DFT results

We ran r2SCAN+rVV10 on La3TlO (Pm-3m) and found that its magnetic moment is 0.0 μB per atom. We ran r2SCAN+rVV10 on CaNi3RhC (P6/mmm) (remark: the magnetic order is undecided) and found that its magnetic moment is 0.0 μB per atom. We ran HSEsol on Bi11In20AsSe48 (F222) and found that its magnetic moment is 0.0 μB per atom. When TiNiP2 (Pnma) is calculated with r²SCAN, the magnetic moment is 0.0 μB per atom. We ran r²SCAN on WAl15C8 (P3m1) and found that its magnetic moment is 0.0 μB per atom. When HgMo6Se8 (R-3) is calculated with r²SCAN (remark: the magnetic order is undecided), the magnetic moment is 0.1 μB per atom. We ran r²SCAN on SrRu2B2 (Fddd) and found that its magnetic moment is 0.0 μB per atom. We ran r²SCAN on Hf7SiO16 (P1) and found that its magnetic moment is 0.0 μB per atom.